| Formula | Symmetry | Functional | a [Å] | Unit-cell parameter b [Å] | c [Å] | Mass per unit volume [g/cm^3] | Mean NN distance [Å] | Cell angle beta (conventional cell) [degrees] |
|---|---|---|---|---|---|---|---|---|
| AlB7N8 | Cm | DFT (PBE) | 11.54 | 2.628 | 8.752 | 3.433 | 1.579 | 128.5 |